First-principles data

a-InGaZnO$_4$ at a low density of 4.75 g/cm³, O atom (bonded to 1 In, 1 Ga and 1 Zn; 3.74 Å from the defect) at interstitial H (charge -1; as H on metal; nearest metals In at 1.8 Å, Ga at 2.8 Å, In at 3.1 Å, In at 3.1 Å and Zn at 3.2 Å); r2SCAN (remark: not checked against measurements; a learned potential made the glass; usually not the lowest form at this charge; without the cell's charged background, about 0.2 eV higher per unit of positive charge; with the core hole its sign may differ); O 1s binding energy shift without final-state effects, relative to the O average in the defect-free film: 0.32 eV; ΔE$_B$(O 1s, initial state) with respect to the same site in the defect-free cell: -0.04 eV
amorphous Ga-Zn oxide (Ga:Zn = 1:1), O atom (bonded to 3 Ga; 3.46 Å from the defect) at interstitial H (charge +1; as a hydroxyl; nearest metals Ga at 2.3 Å, Zn at 2.3 Å, Ga at 2.4 Å, Ga at 2.6 Å and Zn at 2.8 Å); r2SCAN (remark: not checked against measurements; a learned potential made the glass; without the cell's charged background, about 0.2 eV higher per unit of positive charge; with the core hole its sign may differ); O 1s binding energy shift without final-state effects, relative to the O average in the defect-free film: 1.05 eV; ΔE$_B$(O 1s, initial state) with respect to the same site in the defect-free cell: 0.18 eV
amorphous In-Ga oxide (In:Ga = 1:1), O atom (bonded to 2 In and 1 Ga; 3.74 Å from the defect) at interstitial H (charge -1; as a hydroxyl; nearest metals Ga at 2.5 Å, In at 2.7 Å, Ga at 2.8 Å, In at 3.1 Å and Ga at 3.3 Å); r2SCAN (remark: not checked against measurements; a learned potential made the glass; it may ionize in a larger cell; metals trap two of the electrons, and in HSE06 such forms are almost never as stable as charge +1; includes a lasting rearrangement of the glass; without the cell's charged background, about 0.2 eV higher per unit of positive charge; with the core hole its sign may differ); O 1s binding energy shift without final-state effects, relative to the O average in the defect-free film: -0.33 eV; ΔE$_B$(O 1s, initial state) with respect to the same site in the defect-free cell: -0.14 eV
amorphous phase of In-Ga-Zn-O with 3:1:2 cation stoichiometry, O atom (bonded to 1 In and 2 Ga; 2.74 Å from the defect) at an O vacancy (charge 0; the missing O was bonded to 2 In, 1 Ga and 1 Zn; nearest metals In at 1.5 Å, In at 1.7 Å, Ga at 2.3 Å, Zn at 2.9 Å and Ga at 3.4 Å); r2SCAN (remark: not checked against measurements; a learned potential made the glass; includes a lasting rearrangement of the glass; with the core hole its sign may differ); O 1s binding energy shift without final-state effects, relative to the O average in the defect-free film: 0.04 eV; ΔE$_B$(O 1s, initial state) with respect to the same site in the defect-free cell: -0.01 eV